Simulation summary

RbCuRu2O8 (space group R-3, No. 148) was studied in DFT-r2SCAN, where its computed width of the forbidden gap in the insulating spin sub-band equals 1.60 eV.
Within DFT-HSE06, Cs2TcBr5Cl (space group I4mm, No. 107) is found to have a computed E_g of 2.78 eV.
Ta2NbC3 (space group Immm) was studied in DFT-r2SCAN, where its compression modulus equals 331 GPa.
C4H3FN2O2 (space group P21/c, No. 14) was studied in r²SCAN+rVV10, where its electron mass parallel to the b-axis equals 3.1 mₑ, its CB effective mass m_e* at 3° from the a* direction equals 3.6 mₑ and its electron m* at 3° relative to the c axis equals 13 mₑ.